Q: What does RPA@PBEsol//r2SCAN+rVV10 give for SiMe3(NMe2) adsorbed on dried amorphous SiO2, with strained, exposed Si and 1.4 free OH per nm² (coverage 0.69 per nm², intact) (remark: not checked against measurements; one small patch, and a learned potential made the glass; the surface is metastable, as it has a lower form)?
A: The adsorption energy (negative if bound) is -1.67 eV.

Q: What does HSE06 on r2SCAN geometries give for an O atom (bonded to 1 In, 1 Ga and 1 Zn; 3.60 Å from the defect) at interstitial H (charge -1; as a hydroxyl; nearest metals Zn at 2.3 Å, Ga at 2.5 Å, Zn at 2.8 Å, Ga at 2.9 Å and Ga at 3.2 Å) in amorphous InGaZnO4 (remark: such values missed their lab check; a learned potential made the glass; it may ionize in a larger cell; metals trap two of the electrons, and in HSE06 such forms are almost never as stable as charge +1; includes a lasting rearrangement of the glass)?
A: The ¹⁷O NMR quadrupolar coupling parameter C_Q is -3.45 MHz.

Task: estimate the DFT (r2SCAN) result for a substrate-free layer, 0.84 nm thick, parallel to the (110) plane of cubic rhodium aluminide (Pm-3m) (4 atomic layers, 300 K, current along [001], by projection on atomic spheres).
Answer: layer-resolved ballistic conductance fraction (layer 1 from the top, mixed Al–Rh plane) 31.2 % and layer-resolved ballistic conductance fraction (layer 2 from the top, mixed Al–Rh plane) 18.8 %

Task: estimate the rev-vdW-DF2//r2SCAN+rVV10 result for the etch step *Hf + *OH + HCl(g) → *Hf-Cl + H2O(g) (HCl turning OH into H2O) on hydroxyl-terminated m-HfO₂(-111) with 2.3 terminal and 2.3 bridging OH groups per nm² (1.31 nm² cell) (remark: not checked against measurements; a barrierless path may exist; a better way to the gas may need less; a lower path may exist; other bonds change too).
Answer: effective activation energy Ea,eff (largest uphill climb from any state to a later one, desorption included) 2.79 eV